DFT results

compound & space group & system & method & remark & result \\
\hline
near-interface O_i at the Al₀.₂₅Ga₀.₇₅N(0001)/Al₂O₃ interface & - & 5.4 Å into the Al0.25Ga0.75N from interface 2, the N face, (000-1), of Al0.25Ga0.75N against Al2O3, bonded to 2 Al + 2 Ga at charge +2, bonded to 2 Al + 1 N at charge 0 & TASK & one site in one model; a metastable level in HSE06; includes a wider rearrangement of the stack; the defect moves or rebonds away from this site; the same calculation in HSE06 missed its lab check & ε(+2/+1) − E_VBM, Al₀.₂₅Ga₀.₇₅N 1.07 eV; ε(+1/0) − E_VBM, Al₀.₂₅Ga₀.₇₅N 0.87 eV \\
3C-SiC & F-43m & vacancy of C, net spin 1 μB at charge +1 and 0 μB at charge 0 & HISS & a lower electronic state was found; such values missed their lab check & luminescence band width at 0 K for capture of a hole by the defect with charge 0 0.46 eV \\